Computed values

a CoZnSb₂(011̄2) slab (P3̄m1) (no spin) was studied in r2SCAN meta-GGA, where its workfunction equals 4.65 eV.

Within r2SCAN meta-GGA, the (130) surface of Hf3GaN (Cmcm) is found to have a workfunction of 3.98 eV.

The (10-11) surface of Hf3Os3GeAs2 (P-62m) was studied in r2SCAN meta-GGA, where its workfunction equals 4.08 eV.

a Th₂Ag(112) slab (I4/mcm) was studied in r2SCAN+rVV10, where its workfunction equals 3.49 eV.

a HfTi₂O(021) slab (Cmmm) was studied in r2SCAN meta-GGA, where its workfunction equals 3.79 eV.

a Ti₆Ni₁₆Ge₇(100) slab (Fm3̄m) (no spin) was studied in DFT-LDA, where its workfunction equals 5.03 eV.

a Zr₂Pd(101) slab (I4/mcm) was studied in r2SCAN+rVV10, where its workfunction equals 3.75 eV.

The (010) surface of Fe5Co4Ge (C2/m) was studied in r2SCAN meta-GGA, where its workfunction equals 4.80 eV.

a CuZnZrTe₃(401̄) slab (C2/m) was studied in r2SCAN meta-GGA, where its workfunction equals 4.19 eV.

a Ca₂Pd₂Sb(010) slab (C2/c) was studied in r2SCAN meta-GGA, where its workfunction equals 3.45 eV.

The (112) surface of ScAgAl5 (P4/mmm) was studied in r2SCAN meta-GGA, where its workfunction equals 4.45 eV.

The (100) surface of CuSbS3 (Pnma) was studied in r2SCAN+rVV10, where its workfunction equals 3.38 eV.

Within r2SCAN meta-GGA, the (013) surface of MgPd2 (Pnma) is found to have a workfunction of 4.39 eV.

a Pd₅Al₂Si(100) slab (Pbam) was studied in r2SCAN meta-GGA, where its workfunction equals 4.50 eV.

a Ga₂V₃O₈(011) slab (Cmce) was studied in r2SCAN meta-GGA, where its workfunction equals 4.76 eV.

The (231) surface of Al4Si (I4/m) was studied in r2SCAN meta-GGA, where its workfunction equals 4.23 eV.

a TaNiSi(013) slab (Pnma) (no spin) was studied in r2SCAN meta-GGA, where its workfunction equals 4.49 eV.

a B20 PtAl(100) slab (P2₁3) was studied in r2SCAN meta-GGA, where its workfunction equals 4.48 eV.

The (10-10) surface of Nb2Fe3Al (P63/mmc) was studied in r2SCAN meta-GGA, where its workfunction equals 4.27 eV.

a Ti₄PdZn(110) slab (P4/mmm) was studied in r2SCAN meta-GGA, where its workfunction equals 4.26 eV.

Within r2SCAN meta-GGA, a MgZr₂Be₂(201) slab (P4/mbm) is found to have a workfunction of 3.97 eV.

Within r2SCAN meta-GGA, the (0001) surface of Sc3Rh4Ga (R-3m) is found to have a workfunction of 4.42 eV.

Within r2SCAN meta-GGA, a Ti₄VSi₃(101) slab (I4/mcm) is found to have a workfunction of 3.83 eV.

Within r2SCAN meta-GGA, the (100) surface of Sr3Rh2Sn7 (Cmmm) is found to have a workfunction of 3.72 eV.